With r2SCAN, we obtain for ordered SrSe0.5S0.5 (space group #166) an E_f of -2.4 eV/atom.
Calculations on CuCaGe (space group #187) with r2SCAN yield an E_f of -0.5 eV/atom.
Calculations on Ru2Sc (space group #194) with r2SCAN yield an E_f of -0.4 eV/atom.
Calculations on Mn4OF6 (space group #137) with r²SCAN+U yield a computed minimum direct band gap of 3.03 eV.
With r²SCAN+rVV10, at 300 K with vibrations, we obtain for Ti2Ge (space group #194) a vibrationally corrected r²SCAN volume at 300 K of 15.65 A^3/atom.
Calculations on CrVO4 (space group C2/m) with r²SCAN+U yield a mean free path at which the normalized cumulative κph reaches 0.5 at 300 K in r²SCAN+U BTE calculations of 22.2 nm and a four-phonon scattering fraction for heat-carrying modes at 300 K from the Boltzmann transport equation with r2SCAN+U of 10.3 %.
In the lab, TiSi2 (Fddd) shows a plasma energy of 4.2 eV (optical). Calculations on C49 TiSi2 (space group #63) with r²SCAN, from the Fermi surface yield a ⟨ħω_p⟩ of 3.28 eV.
With HSE06, we obtain for K3AsS3 (space group P213) a computed band-gap energy of 3.6 eV.
With r²SCAN+rVV10, we obtain for a (3 2 0) slab of orthorhombic SnZnN2 (space group #33) (remark: may be polar) a specific surface energy of 1.9 J/m².
Calculations on the (010) surface of Mg2CdSe3 (space group Cc) with r2SCAN yield a specific surface energy of 0.5 J/m².
Calculations on a (1 0 0) slab of In3Sr7N2 (space group #65) with PBEsol yield a specific surface energy of 0.6 J/m².
With r²SCAN+rVV10, from the optical spectrum, we obtain for CrNbGe (space group #189) a Drude plasma frequency of 1.96 eV.